Computed values

r²SCAN run on Si3Ge (P-4m2) with Cd on 2.08% of the Si sites (7.5×10²⁰ cm⁻³), ordered alloy, periodic array of neutral dopants, site beside 2 Si and 2 Ge, at the undoped r2SCAN lattice, site symmetry mm2 (remark: not checked against measurements; another form is close in energy, and other methods may prefer it) finished: relative change in lattice parameter c on relaxing the cell = 0.484 %, fractional change in lattice spacing normal to c if the supercell were relaxed = 0.131 %, linear lattice strain per unit dopant concentration = 3.30 Å³, calculated strain-induced band-gap shift (dopant lattice strain only) = -0.001 eV